DFT results

Compound; Symmetry; System; Functional; Remark; Result; lab value
wolframite-type magnesium molybdate (010); -; t_film = 11.4 Å; PBEsol; -; surface energy γ 0.52 J m⁻²; -
orthorhombic Sc3ZnC; Cmcm, no. 63; -; PBEsol; -; bulk modulus B_0 84 GPa; -
CrPd14Te; P4/mmm; neutral Te-on-Pd antisite (site 1 of 5), 32-atom cell; r2SCAN; -; "electronic density of states near the Fermi level (within about 0.4 eV) 1.063 states/eV per atom; spin polarization near the Fermi level 18.40 %; largest local spin magnetic moment μ_spin 3.483 μB"; -
triclinic CdSb6S8I4; P-1, no. 2; -; HSE06; doubtful: this method may have relaxed the cell to another structure than the given one; "calculated largest spacing between adjacent energy levels near the Fermi level 1.914 eV; calculated energy of the lowest unoccupied state relative to the highest occupied state 1.914 eV"; -
cubic VCr (111); Fd-3m, no. 227; t_film = 13.3 Å; PBEsol; -; surface energy γ 3.53 J m⁻²; -
tetragonal ordered Hf0.5Zr0.5AuGe2; P4mm, no. 99; neutral vacant hafnium site (Va_Hf), 32-atom cell, chemical potentials of the pure elements; PET-MAD-S 1.6 (machine-learned potential); -; ΔE_f 2.76 eV; -
trigonal ordered Cs1.5Rb1.5Bi (11-20); P3m1, no. 156; t_film = 16.1 Å; HSE06; doubtful: it includes the strain energy of another functional's geometry; surface energy γ 0.18 J m⁻²; -
CaPd6Cu6; C2/m; neutral Pd vacancy (site 2 of 3), 26-atom cell, from the pure elements; MACE-MPA-0 (machine-learned potential); -; ΔE_f 1.36 eV; -
Pd6NiIn5; Immm; (001) surface, 19.4 Å film; HSE06; -; electron work function 4.34 eV; -
hexagonal CaMo6Te6; P-6, no. 174; neutral tellurium interstitial (Te_i), 26 atoms per supercell; HSE12s; doubtful: a hybrid seldom loses a moment, so this one has probably kept a false state from its start; "calculated energy of the lowest unoccupied state relative to the highest occupied state 0.000 eV; total magnetization of the cell 0.000 μB; largest local spin magnetic moment μ_spin 0.882 μB"; -
InP; P42/mnm; (100) surface, 14.3 Å film; HSE12s; -; E_vac − E_CBM 3.92 eV; InP (F-43m): electron affinity 4.3 eV ((100) face, cleaned and annealed surface, UV photoemission)
tetragonal Rb2KTeH; P4/mmm, no. 123; neutral vacant hydrogen site (Va_H), 40-atom cell, chemical potentials of the pure elements; TM; doubtful: it includes the strain energy of another functional's geometry; ΔE_f 1.21 eV; -
tetragonal Sr2Sc2Bi2S (100); I4/mmm, no. 139; t_film = 4.9 Å; r2SCAN; -; electronic density of states near the Fermi level (within about 0.2 eV) 1.199 states/eV per atom; -
hexagonal TiCo6Si6; P6/mmm, no. 191; -; PBEsol; -; lowest zone-center optical phonon frequency (negative if imaginary) -107.2 1/cm; -
tetragonal Ta5RhPt4; P4/mmm, no. 123; -; PBEsol; -; average volume per atom 15.8 Å³/atom; -
rhombohedral ordered Mg1.5Zn0.5VO4; R-3m, no. 166; -; BEEF-vdW; -; largest local spin magnetic moment μ_spin 0.980 μB; -